Computed values

Au3GeSb (space group P-1) was studied in PBEsol, where its lattice parameter along the a axis equals 4.454 angstrom, its lattice parameter b equals 6.770 angstrom, its unit-cell edge length c equals 7.589 angstrom, its density ρ equals 12.41 g cm⁻³, its mean nearest-neighbor separation equals 2.635 angstrom and its shortest interatomic distance equals 2.525 angstrom. A (11-20) slab of manganese zinc carbide Mn2ZnC (space group R-3m) (8.4 Å thick) was studied in PBEsol, where its surface energy σ equals 2.40 J/m2.